Calculated properties

Task: estimate the revPBE+D3 result for chalcopyrite ZnSnAs2 (I-42d).
Answer: second-order elastic constant C33 90.1 GPa, second-order elastic constant C44 42.8 GPa and second-order elastic constant C66 43.1 GPa